Ti3AuH3 (space group Pm-3n, No. 223) by r2SCAN meta-GGA → elastic stiffness constant C11 300 GPa, elastic stiffness constant C12 76.5 GPa, elastic stiffness constant C44 67.0 GPa
La6Mg5Sb (space group Cmmm) by r2SCAN meta-GGA → elastic stiffness constant C44 33.8 GPa, elastic stiffness constant C55 36.0 GPa, elastic stiffness constant C66 9.9 GPa